Simulation summary

## NbZrS₂Te₂ in P2/m, no. 10, nanosheet, thickness 1 layer
optB88-vdW results
remark: doubtful: the k-mesh, or the interpolation on it, may be too coarse
average DOS within approximately ±0.2 eV of the Fermi level: 0.645 states/eV per atom

## ordered FeS₀.₅Se₀.₅ in P4mm, no. 99, nanosheet, 2L
rev-vdW-DF2 results
remark: doubtful
average DOS within approximately ±0.2 eV of the Fermi level: 0.615 states/eV per atom